Computed values

DFT (r2SCAN) gives hydrogen in an interstitial position next to hydrogen in an interstitial position (H_i–H_i) in ferroelectric orthorhombic hafnium oxide (charge -2, C1 symmetry, local vibrational mode: the 2nd highest of 6) a change in harmonic vibrational wavenumber upon substituting deuterium for both hydrogen atoms in the defect of -467.2 cm⁻¹ and a harmonic isotopic frequency ratio ω_H/ωD (D substituted at both H sites of the defect) of 1.403. DFT (r2SCAN) gives phosphorus on the carbon site next to magnesium on the silicon site (P_C–Mg_Si) in 4H-silicon carbide (4H polytype, charge 0, Cs but nearly C3v symmetry, local vibrational mode: the 3rd highest of 4, mostly of atoms other than the defect's Mg, in a phonon gap) (remark: its lab check passed, but had no case like this) a Δν_harm (¹²C→¹³C, one C at 2.52 Å from defect Mg) of -19.5 cm⁻¹. DFT (r2SCAN) predicts that B on Ga's site next to S on N's site in wurtzite GaN (space group P63mc) (charge +1, Cs symmetry, local vibrational mode: the 5th highest of 8, in a phonon gap) (remark: its lab check passed, but had no case like this) has a change in harmonic wavenumber when the defect's boron-11 atom is replaced by boron-10 of 4.0 cm⁻¹. DFT (r2SCAN) gives silicon on the gallium site next to beryllium on the gallium site (Si_Ga–Be_Ga) in β-gallium oxide (space group No. 12) (charge 0, at a 4-fold site of Ga, C1 symmetry, local vibrational mode: the highest of 4, mainly a stretch of O-Si) (remark: its lab check passed, but had no case like this) a Δω_harm (²⁸Si→³⁰Si at defect Si) of -12.2 cm⁻¹ and a Δω_harm (¹⁶O → ¹⁸O at an O site 1.64 Å from the defect Si) of -16.8 cm⁻¹. DFT (r2SCAN) predicts that oxygen on the fluorine site next to oxygen on the fluorine site (O_F–O_F) in α-calcium fluoride (charge +1, D2h symmetry, local vibrational mode: the highest of 2, mainly a stretch of O-O) has a Δω_harm (¹⁶O → ¹⁸O at both defect O atoms) of -67.9 cm⁻¹. DFT (r2SCAN) gives hydrogen in an interstitial position next to fluorine on the oxygen site (H_i–F_O) in wurtzite beryllium oxide (charge -2, Cs symmetry, local vibrational mode: the 3rd highest of 3) a change in harmonic wavenumber upon deuteration at the defect's H site of -452.1 cm⁻¹ and a harmonic isotopic frequency ratio ω_H/ωD (D substituted for the H atom of the defect) of 1.375. DFT (r2SCAN) predicts that nitrogen in an interstitial position (N_i) in gallium arsenide (GaAs) (charge 0, C2v symmetry, local vibrational mode: the 2nd highest of 3) has a harmonic ¹⁴N → ¹⁵N isotope shift for the defect N atom of -21.1 cm⁻¹. DFT (r2SCAN) gives nitrogen on the oxygen site next to gallium on the germanium site (N_O–Ga_Ge) in rutile germanium dioxide (space group No. 136) (charge +4, C1 symmetry, local vibrational mode: the 2nd highest of 2 found about its light atoms, mainly a stretch of O-N) (remark: its lab check passed, but had no case like this) a harmonic ¹⁴N → ¹⁵N isotope shift for the defect N atom of -25.1 cm⁻¹ and a Δω_harm (¹⁶O → ¹⁸O at an O site 1.28 Å from the defect N) of -18.7 cm⁻¹. DFT (r2SCAN) gives a phosphorus-on-indium antisite defect next to carbon on the phosphorus site (P_In–C_P) in indium phosphide (InP) (charge +1, C3v symmetry, local vibrational mode: the 2nd highest of 8 found about its light atoms, 2-fold degenerate) (remark: further local modes may be missing) a harmonic isotope shift ν(¹³C) − ν(¹²C) for substitution of the defect C atom of -14.4 cm⁻¹. DFT (r2SCAN) predicts that silicon on the indium site next to germanium on the indium site (Si_In–Ge_In) in bixbyite indium oxide (charge +2, C1 symmetry, local vibrational mode: the 2nd highest of 5 found about its light atoms, mainly a stretch of O-Si) (remark: its lab check passed, but had no case like this) has a Δω_harm (²⁸Si→³⁰Si at defect Si) of -8.2 cm⁻¹ and a Δω_harm (¹⁶O → ¹⁸O at an O site 1.69 Å from the defect Si) of -23.3 cm⁻¹. DFT (r2SCAN) predicts that yttrium on the zirconium site next to carbon on the oxygen site (Y_Zr–C_O) in ordered Hf0.5Zr0.5O2 (space group No. 7) (polar orthorhombic phase, Hf and Zr in alternate (001) planes, charge +1, at a 3-fold site of O, C1 symmetry, local vibrational mode: the only one) (remark: its lab check passed, but had no case like this) has a harmonic isotope shift ν(¹³C) − ν(¹²C) for substitution of the defect C atom of -26.0 cm⁻¹. DFT (r2SCAN) predicts that silicon on the gallium site next to nitrogen on the phosphorus site (Si_Ga–N_P) in gallium phosphide (GaP) (charge -1, Cs symmetry, local vibrational mode: the 2nd highest of 8) has a harmonic ¹⁴N → ¹⁵N isotope shift for the defect N atom of -17.7 cm⁻¹.